Formula; Space group; System; Functional; Remark; ΔEf [eV per atom]
SrCaPd2Ga; C2, #5; 1 + 1 superlattice; r²SCAN; -; -0.75
BaMg2Sb2; I4/mmm, #139; -; PET-OMat-S (machine-learned potential); -; -0.72
Ge2InGaBi2Se2; P3m1, #156; 1 + 1 superlattice; TM; doubtful: it includes the strain energy of another functional's geometry; -0.14
Nb3Tl; Pm-3n, #223; -; SG4; -; 0.13
CsK2Au3As2; R-3m; -; r²SCAN; -; -0.61
U2CuAuSn2; P-6m2, #187; 1 + 1 superlattice; rVV10; doubtful: it includes the strain energy of another functional's geometry; -0.11
Ag4InBi; F-43m, #216; -; GGA-PBEsol; -; 0.01
Zr2Ti2Ag; Cmmm, #65; 1 + 1 superlattice; GGA-PBEsol; -; -0.01
VPdIr2Pt2; Cm; 2 + 2 superlattice; GGA-PBEsol; -; -0.22
AsTe; Fm-3m, #225; -; GGA-PBEsol; -; 0.07
MgCdHg2Se4; Pmm2, #25; -; PET-OMAD-S (machine-learned potential); -; -0.54
Hf4Cr2ZnCd; Pmmm, #47; 1 + 1 superlattice; r²SCAN; -; 0.05
V4W2MnFe; Pmm2, #25; -; SevenNet-0 (machine-learned potential); -; -0.18
tetragonal GeAs; -; -; r²SCAN; -; 0.08
Nb3S; Pm-3n, #223; -; r²SCAN; -; -0.25
HgGeBiSb; I212121; 1 + 1 superlattice; BLYP; doubtful: it includes the strain energy of another functional's geometry; 0.10
YErPd2As2P2; P4mm; 1 + 1 superlattice; GGA-PBEsol; -; -0.97
Y6Ga2CN; P4/mmm; 1 + 1 superlattice; r²SCAN; -; -0.92
ordered Hf0.5Ti0.5Ir; P4/mmm, #123; 1 + 1 superlattice; optB88-vdW; -; -0.92
RuPt4Au; Amm2, #38; -; GGA-PBEsol; -; 0.12
Ta4MnP; P4/mcc, #124; -; MACE-MPA-0 (machine-learned potential); -; -0.40
Ta2Mo2CoIrRh2; Pmmm; 1 + 1 superlattice; HSE; -; -0.27
TaFe2Ni2Zn; P-4m2, #115; 2 + 2 superlattice; HSE; doubtful: it includes the strain energy of another functional's geometry; 0.03
CsRbZn2SbP; P-3m1; 2 + 2 superlattice; GGA-PBEsol; -; -0.33